r²SCAN with semicore states run on amorphous In-Ga-Zn oxide (In:Ga:Zn = 1:4:1), O atom (bonded to 1 In and 2 Ga at 1.82 to 2.12 Å), defect-free, quenched sample 3 (remark: such values missed their lab check; a learned potential made the glass) finished: ¹⁷O quadrupole coupling constant (C_Q) = 5.07 MHz